* K2Zr(BO3)2 (R-3m), interstitial Zr: r2SCAN with HSE06 band edges (remark: further charges may be stable) number of unpaired spins in charge state +4 0.00, number of unpaired spins in charge state +3 1, number of unpaired spins in charge state +2 0.00, number of unpaired spins in charge state +1 1
* Sr2CoTaO6 (Fm-3m), W on Ta's site: r2SCAN with HSE06 band edges (remark: further charges may be stable) number of unpaired spins in charge state +1 0.00, number of unpaired spins in charge state 0 1
* inverse spinel magnesium gallium oxide (P4122, No. 91), interstitial Mg (Mg(i)): r2SCAN with HSE06 band edges (remark: further charges may be stable) number of unpaired spins in charge state +2 0.00, number of unpaired spins in charge state +1 1
* Pb4O8BP (P21/c, No. 14), B vacancy (VB): r2SCAN with HSE06 band edges number of unpaired spins in charge state +2 1, number of unpaired spins in charge state +1 0.00, number of unpaired spins in charge state -1 0.00, number of unpaired spins in charge state -3 0.00